[GGA-PBEsol] Q³ α-cristobalite SiO2(101) surface (4.9 SiOH nm⁻²), band of the antisymmetric C-H stretch of CH2 bonded to C and Zn (mixed with the antisymmetric C-H stretch of CH3 bonded to C; one mode per cell) at the reacting site after the step Hf-O-H* + ZnEt2 → Hf-O-ZnEt* + C2H6 (earlier: HfCl4 binds at O-H and loses Cl as HCl, then H2O replaces the grafted group's Cl with OH, releasing HCl (three times)), slab model with a cell area of 1.6 nm² (remark: another conformer than in r2SCAN+rVV10; the product may have lower forms): mean length of the stretching bonds = 1.105 Å